Calculated properties

Crystal; Space group; Theory; DOS near EF (about ±0.2 eV) [states/eV per atom]; Spin polarization near the Fermi level [%]; Highest spin magnetic moment among all atomic sites [μ_B]
Ni5Ge; C2/m; BEEF-vdW; 1.290; -38.13; 0.258